Simulation summary

When tetragonal Fe5V4Nb [P4/mmm] is calculated with r2SCAN, the small-sphere absorption in water over the 400–700 nm range is 11 μm²/μm³ and the small-sphere absorption in water over the 700–1350 nm range is 5.3 μm²/μm³.

When triclinic CaCrC2O6 [P-1] is calculated with r2SCAN+U, the average spin moment per Cr atom including induced moments is 4 Bohr magnetons.

When CdCN3H6I3 [Cc] is calculated with r2SCAN+rVV10, the m_h at 3° to [001] is 1.2 m_0, the hole effective mass at 3° from the normal to the bc plane is 4.0 m_0 and the hole eff. mass (b direction) is 14 m_0.

We ran r2SCAN+U shifted to the HSE06 gap on triclinic Cr3Zn2O8 [P-1] and found that its n_∞ is 2.53, its ε_inf is 6.38, its index of refraction at 589 nm is 3.39, its long-wavelength Δn is 0.533, its birefringence (λ = 589 nm) is 1.409 and its E_onset (direct absorption, α = 1/μm) is 2.06 eV.